Crystal & Space group & System & Method & Remark & Lattice thermal conductivity suppression (1 − κL/κL,0) at 300 K [%] & Defect contribution to the thermal resistivity at 300 K [m K/kW] \\
\hline
wurtzite ZnO & P63mc & interstitial Ni, charge +2, 2 unpaired electrons, no free-carrier scattering, 1e20 defects/cm³, averaged over directions & PBEsol (partly with r²SCAN force constants) + T-matrix and Boltzmann transport & the same calculation in r2SCAN missed its lab check on dopants that give free carriers; the defect's scattering is probably a little low; leaves out scattering by the defect's spin or reorientation & 38 & 13 \\
4H-CSi & - & Cl substitutional on C (ClC), 4H structure, h site of the C sublattice, defect charge -1, 1 × 10^20 defects per cm³, scattering by free carriers omitted, mean over directions & HSE06 (partly with r²SCAN force constants) + T-matrix and Boltzmann transport & the same calculation in r2SCAN missed its lab check on dopants that give free carriers; the defect's scattering is probably a little low; from a small supercell, whose images affect the defect strongly & 52 & 2.3 \\
α-Al2O3 & R-3c & interstitial Si, charge +2, no free-carrier scattering, 1e20 defects/cm³, averaged over directions & r²SCAN + T-matrix and Boltzmann transport & this method missed its lab check on dopants that give free carriers; the defect's scattering is probably a little low & 35 & 14 \\
cassiterite (O2Sn) & - & Be substitutional on Sn (BeSn), off-centre Be configuration, q = -2, n_def = 1 × 10^20 cm^-3, phonon–electron scattering omitted, directional avg. & HSE06 (partly with r²SCAN force constants) + T-matrix and Boltzmann transport & the same calculation in r2SCAN missed its lab check on dopants that give free carriers; the defect's scattering is probably a little low & 40 & 14 \\